Calculated properties

MgHfPdIn [F4̄3m] by r2SCAN => L* value 70, CIELAB a* 3, b* coordinate in CIELAB colour space 7, metric chroma C*ab 7
Ca₂RuNbO₆ [P2₁/m] by r2SCAN => Ru 4d orbital occupancy per atom 6.3, occupied Ru 4d band centre relative to EF -2.97 eV, Nb 4d orbital occupancy per atom 2.6, occupied Nb 4d band centre relative to EF -6.28 eV, O 2p orbital occupancy per atom 5.0, occupied O 2p band centre relative to EF -4.93 eV
C16H18ClNO2 [P21] by r2SCAN+rVV10 => electron DOS mass mde 5.5 m_0, conduction band effective density of states Nc at 300 K 3.3e+20 cm^-3, spacing of the two lowest CBs 0.00 eV, density of states effective mass of holes 18 m_0, effective valence band density of states (300 K) 2e+21 cm^-3, ΔE(VB1–VB2) 0.00 eV
BaNiIrO₆ [P312] by r2SCAN+U => V/N 14.2 Å³/atom
Rb2Tl2Se3 [C2/m] by HSE06 => computed minimum direct band gap 1.01 eV, computed electronic band gap Eg with SOC included 0.66 eV, computed minimum direct band gap with spin-orbit coupling 0.99 eV
Ta₃Nb₃Sn₂ [Pmm2] by r2SCAN => formation energy from the elements -0.16 eV atom⁻¹
Ti₂FeP [P2₁/m] by r2SCAN => maximum local spin magnetic moment μ_spin within a sphere 1.67 μ_B
Y₂B₅ [P2₁/c] by r2SCAN => electronic DOS at the Fermi energy 0.18 per eV per atom
NiRh₄CuGa₂ [P4/mmm] by r2SCAN => Ni 3d PDOS at EF (states/eV/Ni atom) 0.41, Rh 4d PDOS at EF (states/eV/Rh atom) 0.63, Cu 3d PDOS at EF (states/eV/Cu atom) 0.38, Ga 4s PDOS at EF (states/eV/Ga atom) 0.030, Ga 4p PDOS at EF (states/eV/Ga atom) 0.10
lanthanum fluoride [P6₃/mmc] by r2SCAN => computed E_gap 6.76 eV [measured: LaF3 (P-3c1): band gap = 9.7 eV]
Nb₄P₃ [Cmcm] by r2SCAN => electronic DOS at the Fermi energy 0.44 per eV per atom
KCaNpCl₆ [P3̄1c] by r2SCAN+rVV10 => net magnetic moment μ 0.00 μB/atom
La₃Co₂In₃ [P6̄2m] by r2SCAN => maximum local spin magnetic moment μ_spin within a sphere 1.65 μ_B, average spin splitting within 1 eV below the valence band maximum 0.052 eV, average spin splitting in the lowest 1 eV of unoccupied states 0.036 eV, maximal spin polarization P of the charge current 6 %, stabilization energy of the best altermagnetic state over the best competing magnetic state 5.0 meV per magnetic atom
Na₃Sr₂US₆ [C2/m] by r2SCAN+rVV10 => net magnetic moment μ 0.00 μB/atom
FeSn2 [C2/m] by r2SCAN => magnetic polarization J 0.42 T, spin polarization ratio at the Fermi level -18 %
TaCoNi₄ [F4̄3m] by r2SCAN => plasma energy 2.55 eV, r.m.s. Fermi speed 2.51 ×10⁵ m/s, λ × ρ0 21.1 ×10⁻¹⁶ Ω m², spin polarisation of the current 40 %
Rh₂Pd₃Pt₂ [C2/m] by r2SCAN => Rh 4d orbital occupancy per atom 8.1, occupied Rh 4d band centre relative to EF -2.65 eV, Pd 4d orbital occupancy per atom 9.2, occupied Pd 4d band centre relative to EF -2.86 eV, Pt 5d orbital occupancy per atom 8.9, occupied Pt 5d band centre relative to EF -3.46 eV
Y₂Rh₅AlB₂ [P4/mbm] by r2SCAN => interband contribution to ε2 at 3 eV 12, interband contribution to ε2 at 5 eV 10
FeTe₂O₅ [Pna2₁] by r2SCAN+U => average net Bader charge per Fe atom 1.54 e, average net Bader charge per Te atom 2.38 e, average net Bader charge per O atom -1.26 e
Mn₃CrO₆ [R3̄] by HSE06 => computed E_gap 2.10 eV
VIrPt₂ [P4/mmm] by r2SCAN => average net Bader charge per V atom 1.40 e, average net Bader charge per Ir atom -0.39 e, average net Bader charge per Pt atom -0.50 e
Pb₂YSbO₆ [C2/m] by r2SCAN => bulk-to-shear modulus ratio 2.97, vl 4.93 km/s, transverse speed of sound 2.38 km/s, mean sound velocity vm 2.67 km/s, Debye temperature 328 K, minimum lattice contribution to the thermal conductivity 0.91 W m⁻¹ K⁻¹
Sc₄SBr₆ [Pbam] by HSE06 => computed E_gap 0.00 eV
Na₃Sm₂SbTe₆ [C2/m] by r2SCAN+rVV10 => electron DOS mass mde 2.2 m_0, conduction band effective density of states Nc at 300 K 8.2e+19 cm^-3, spacing of the two lowest CBs 0.05 eV, hole mass 1.0 m_0, density of states effective mass of holes 3.5 m_0, effective valence band density of states (300 K) 1.6e+20 cm^-3